Calculated properties

CrRh2 [I4/mmm], (101) surface, 12.9 Å film by vdW-DF-C09 → electronic DOS in a window of about ±0.2 eV centered on the Fermi energy 1.062 states/eV per atom